| compound | symmetry | functional | remark | ΔE_f [eV atom⁻¹] |
|---|---|---|---|---|
| Sc4S | R-3m, #166 | r2SCAN | - | -0.8 |
| Li2NaP | Fm-3m, #225 | PBEsol | - | -0.6 |
| NaRbO | R-3m, #166 | TPSS | doubtful: it relaxed to a cell whose proportions differ from the given one's by over 8% | -1.1 |
| ordered HgS0.2Se0.8 | R3m, #160 | HSE06 | - | -0.3 |
| Be2Al2Si2P3N3 | P1 | r2SCAN | - | -0.7 |
| HfLu2MgO6 | R-3, #148 | r2SCAN | - | -3.6 |
| Nb2Hf2CN3 | Pmmm, #47 | PBEsol | - | -1.5 |
| SnCuPtZr | F-43m, #216 | r2SCAN | - | -0.6 |